ScZrRh2 (Fm-3m) by MS2 → heat of formation -0.89 eV per atom
MgInGaHfO6 (R3) by DFT (PBEsol) → heat of formation -2.44 eV per atom
rhombohedral MgCdSeTe (R3m, #160) by PET-OMAD-S (machine-learned potential) → heat of formation -0.74 eV per atom
orthorhombic Ta3W6NbMo2 (Immm, #71) by MS-PBEl → heat of formation -0.11 eV per atom
orthorhombic Zr2AlN3 (Immm, #71) by MACE-MPA-0 (machine-learned potential) → heat of formation -1.37 eV per atom
tetragonal HfGaAl2 (I4/mmm, #139) by DFT (r2SCAN) → heat of formation -0.45 eV per atom
tetragonal Cd3Pt4Zn (I4/mmm, #139) by r²SCAN+SOC → heat of formation -0.39 eV per atom
HfRu2P2 (I4/mmm) by RPA@r²SCAN → heat of formation -0.74 eV per atom
Pt2Te2SeS (Pm) by DFT (r2SCAN) → heat of formation -0.40 eV per atom
Ta4Re (R-3m) by MACE-MPA-0 (machine-learned potential) → heat of formation -0.21 eV per atom
SnCd4S2Te3 (R3m) by hybrid DFT (HSE06) → heat of formation -0.49 eV per atom
tetragonal HfVNi2Ge4 (P4mm, #99) by r²SCAN+rVV10 (remark: doubtful: it includes the strain energy of another functional's geometry) → heat of formation -0.37 eV per atom
Ti5Te (Cmmm) by DFT (r2SCAN) → heat of formation -0.22 eV per atom
tetragonal CaLa2Zn3 (P4/mmm, #123) by AM05 → heat of formation -0.16 eV per atom
tetragonal CaZrIr (P4/nmm, #129) by DFT-LDA → heat of formation -0.55 eV per atom
tetragonal In4SnSb (P4/mmm, #123) by hybrid DFT (HSE06) → heat of formation 0.07 eV per atom